According to DFT-r2SCAN, monoclinic Pt2AgNiSi4 (#6) has a unit-cell parameter a of 5.511 angstrom, a length of lattice vector b of 3.552 angstrom, a cell length c of 6.030 angstrom, a crystal density of 9.415 g/cm³, a nearest-neighbor distance averaged over all atoms of 2.387 angstrom and a cell angle beta (conventional cell) of 90.44 °.
At the DFT-r2SCAN level, Cd3GeS3Te (Amm2) shows an effective mass of electrons of 0.36 mₑ.
According to PET-OMat-S+D3(BJ) (machine-learned potential), tetragonal CSe2 (#136) (starting from the P41212 structure) has a formation enthalpy of 0.7 eV/atom.
According to DFT-HSE06, orthorhombic Cu2CaGeTe4 (#39) has a calculated energy gap of 0.0 eV.
According to DFT-HSE06, tetragonal Cd4AgAl3 (#123) has a formation enthalpy of 0.1 eV/atom.
According to PBEsol+DMFT, tetragonal Ru2NiAl3 (#123) has a highest long-lived on-site d-electron moment in the paramagnetic (PM) phase of 0.089 μ_B, a max. instantaneous d moment of 1.370 μ_B and a quasiparticle mass enhancement 1/Z of 1.165.
According to r²SCAN+SOC, tetragonal W5Si3 (P = 3 GPa) has a DOS near E_F (about ±0.4 eV) of 0.527 states/eV per atom.
At the DFT-HSE06 level, trigonal Cs2LiMnH6 (#164) (remark: doubtful: it includes the strain energy of another functional's geometry) shows a formation enthalpy of -0.2 eV/atom.